Simulation summary

BaCu2O2(103) slab (I4_1/amd, no. 141); PBEsol; surface energy per unit area: 0.68 J m⁻²
gamma-GaSe (R3m); r2SCAN+rVV10; magnetic moment per atom: 0.00 μB per atom
1T-chromium diselenide; r2SCAN; K0: 41 GPa
clinopyroxene magnesium metagermanate; r2SCAN+rVV10; modulus of elasticity in shear: 75 GPa; E: 190 GPa
Bi4MnFe3O12 (P1, no. 1); r2SCAN+rVV10; magnetic moment per atom: 0.05 μB per atom
PrCuGa3 (I4mm, no. 107), face: (1 0 0); r2SCAN+rVV10; surface energy γ of the (100) face with its energetically favored termination: 1.10 J m⁻²; work function Φ of the (100) surface (lowest-energy termination): 4.07 eV
BaZnOTe (P6_3mc, no. 186); r2SCAN; lowest formation energy of an AB + BA antisite defect pair: 3.62 eV
Sc4Ti3SnO14 (R-3m, no. 166); an optimally tuned hybrid (PBE-based); tuned short-range Hartree–Fock exchange fraction: 22.3 %; Wannier spread Ω of the orbital used for tuning: 1.23 Å²
Hf4Zr2C5 (C2/m); r2SCAN; average volume per atom: 13.9 Å3/atom
Li12Fe3Ge(HPO4)4(PO4)4 (P-1, no. 2); r2SCAN+U; calculated electronic band gap: 3.38 eV
Co2AlO4 (Imma, no. 74); r2SCAN; magnetic moment per atom: 0.00 μB per atom
Zr3Ru4In(11-20) slab (R-3m, no. 166); PET-MAD; MLIP molecular adsorption energy of H2O (MLIP-relaxed structures): -1.01 eV
orthorhombic cesium calcium iodide; r2SCAN+rVV10; average volume per atom: 43.1 Å3/atom
ZnGa2GeN4(110) slab (I-42m, no. 121), against: GaN; band alignment in DD-RSH-CAM (as a correction to r2SCAN+rVV10); DD-RSH-CAM barrier height Φe for electrons coming from GaN: -0.43 eV; DD-RSH-CAM valence band offset (hole barrier from GaN): 0.23 eV; lowest charge-injection barrier Φ_min from GaN at the DD-RSH-CAM level: -0.43 eV
ScTa(PO4)2(SO4) (Cc); r2SCAN; formation energy: -2.57 eV per atom
NaCa2Si3O8(OH) (P-1, no. 2); r2SCAN; calculated minimum direct energy gap: 5.70 eV
Li2OsO4 (P-1, no. 2); r2SCAN+rVV10; K0: 84 GPa
K3BiTe3 (P2_13, no. 198); HSE06+D3; calculated electronic band gap: 2.14 eV
SrAg9Zn2 (I41/amd), (210) surface; r2SCAN; r2SCAN Ead(H2O): -0.84 eV; r2SCAN Ead(NH3): -0.90 eV; r2SCAN adsorption energy difference (H2O minus NH3): 0.062 eV
Co2ZnSi(110) slab (Fm-3m, no. 225); r2SCAN; vacuum work function: 4.96 eV
Sc2CrF9 (P-3m1, no. 164); r2SCAN; average volume per atom: 15.4 Å3/atom
CaLaAlO4 (I4mm, no. 107); HSE06; calculated electronic band gap: 4.57 eV
Ti4SnO10 (P42/mnm); r2SCAN+rVV10; formation energy: -3.07 eV per atom
3R-WS2 (R3m); HSE06; calculated minimum direct energy gap: 2.30 eV; calculated SOC-corrected band gap: 1.48 eV; vs expt.: smallest direct gap = 2.06 eV (3R, 77 K, A exciton transition energy, exciton binding not added), optical gap = 2.07 eV (3R)
Mg3HfRh4 (P4/mmm); r2SCAN; K0: 146 GPa
La3MgBi5 (P6_3/mcm, no. 193); r2SCAN; Wulff shape elongation: 1.19; Wulff shape flatness: 1; percentage of total facet area from the dominant form in the equilibrium morphology: 55 %; mean specific surface energy of the Wulff polyhedron: 0.51 J m⁻²; energy of formation of a 5 nm nanocrystal: -0.747 eV per atom; degree of sphericity of the equilibrium crystal habit: 0.93
Y3GaO6 (Cmc2_1, no. 36), element: O; r2SCAN, initial state alone; average oxygen 1s XPS binding energy (initial-state estimate): 526.17 eV; initial-state ΔEB of O 1s (max − min over sites): 0.86 eV
Mn2Fe4Ga2H (P4/mmm), (001) surface; RPBE (remark: on the Mn2H side of (001), next to Mn); RPBE energy of CO2 fragments coadsorbed on neighboring sites: -0.78 eV
YNiPb(10-12) slab (P6_3mc, no. 186), NM calculation; r2SCAN; surface energy per unit area: 0.96 J m⁻²
LiSnTe2 (R-3m, no. 166), neutral Sn vacancy; r2SCAN; net moment change per monovacancy (ΔM_vac): 0.00 μ_B
K4Hf5O12 (P-3m1, no. 164); r2SCAN+rVV10; average volume per atom: 14.2 Å3/atom
Ca2LaSnN (P4/mmm, no. 123), neutral N vacancy; r2SCAN+rVV10; net moment change per monovacancy (ΔM_vac): 0.00 μ_B